Calculated properties

[r2SCAN+rVV10] Bi3Pt3Cs (P-3m1, trigonal): formation energy = -0.04 eV per atom